With DFT-PBE, we obtain for hexagonal-diamond germanium(0001) (d_slab = 13.4 Å, hydrogen termination) a slab thickness between the outermost non-H nuclei of 10.77 Å and a closest contact distance among atoms other than hydrogen of 2.476 Å.
Calculations on a (100) surface slab of vanadium(IV) oxide (t ≈ 9 Å, outermost O atoms replaced with S) with DFT-r2SCAN yield a calculated energy gap of 0.0 eV.